1. Al₂VTi (P4/mmm): DFT-PBEsol average volume per atom 14.8 Å³ per atom
2. Ti₃SeS (Cmcm): DFT (r2SCAN) (remark: without LO-TO splitting) maximum zone-center phonon frequency (no LO-TO splitting) 367 cm^-1